DFT results

- triclinic BiB$_4$O$_6$(OH)$_3$ (P$\bar{1}$): r2SCAN+rVV10 average frequency weighted by the Bi partial VDOS 103 1/cm, average frequency weighted by the H partial VDOS 1684 1/cm, average frequency weighted by the B partial VDOS 904 1/cm, average frequency weighted by the O partial VDOS 533 1/cm
- monoclinic Sm$_4$N$_2$S$_3$ (C2/m), at 600 K: r²SCAN median group velocity of heat-carrying phonons along the direction of highest thermal conductivity 1.9 km/s, median relaxation time τ of the heat carriers in the direction of maximum thermal conductivity 7.7 ps
- hexagonal MgCN$_2$ (P6$_3$/mmc), electron carriers: r2SCAN + spin-orbit coupling (S²σ/τ)_max at T = 300 K 15 ×10¹⁰ W/(m K² s), (S²σ/τ)_max at T = 600 K 46 ×10¹⁰ W/(m K² s), (S²σ/τ)_max at T = 900 K 82 ×10¹⁰ W/(m K² s)
- monoclinic SrTiSiO$_5$ (C2/c): r²SCAN atomic volume 12 Å³/atom
- tetragonal Ca$_4$SnS$_5$ (I4), at 600 K: r²SCAN heat-carrier mean free path (median) 6.4 nm, median group velocity of heat-carrying phonons 2.7 km/s, median τ of heat-carrying phonons 2.5 ps
- HgC4N2H4Cl2 (C2/m): r2SCAN and r2SCAN+rVV10 wavenumber of the highest-lying longitudinal polar phonon 3187 1/cm
- Cd2GeP4 (Pnma), electrons: r2SCAN + spin-orbit coupling (remark: The undoped crystal's own electrons and holes change the coefficient by 10 μV/K or more up to 10¹⁸ per cm³ at 900 K, and the second set's often at heavier doping and lower temperature too. Those values hang on the gap, and on giving electrons and holes the same relaxation time. r2SCAN usually makes a gap too narrow. HSE06 gives these bands a gap of 1.26 eV) (S²σ/τ)_max at T = 300 K 12 ×10¹⁰ W/(m K² s), (S²σ/τ)_max at T = 600 K 26 ×10¹⁰ W/(m K² s), (S²σ/τ)_max at T = 900 K 38 ×10¹⁰ W/(m K² s)
- Y3ReO7 (C2221): r2SCAN and HSE06 wavenumber of the highest-lying longitudinal polar phonon 813 1/cm
- tetragonal CuIn$_3$P$_2$S$_2$ (P$\bar{4}$m2): r²SCAN average frequency weighted by the Cu partial VDOS 98 1/cm, average frequency weighted by the In partial VDOS 122 1/cm, average frequency weighted by the P partial VDOS 297 1/cm, average frequency weighted by the S partial VDOS 251 1/cm
- monoclinic CaFe$_2$F$_{10}$ (Pc): r2SCAN+U and HSE06 single-crystal elastic constant C11 21.5 GPa, single-crystal elastic constant C12 21.6 GPa, single-crystal elastic constant C13 11.9 GPa, single-crystal elastic constant C22 45.8 GPa, single-crystal elastic constant C23 16.1 GPa, single-crystal elastic constant C33 56.6 GPa
- tetragonal KSb$_4$F$_{13}$ (I$\bar{4}$): r²SCAN phonon cutoff frequency 583 1/cm, maximum ω$_{LO}$(Γ) 583 1/cm, ⟨ω$_{ph}$⟩ 233 1/cm, Debye temperature θ$_D$ from the average phonon frequency 447 K, largest phonon DOS gap 139 1/cm, zero-point energy 43.3 meV per atom
- θ-TaN (P$\bar{6}$m2), at 600 K: r²SCAN heat-carrier mean free path (median) 330 nm, median group velocity of heat-carrying phonons 2.9 km/s, median τ of heat-carrying phonons 76 ps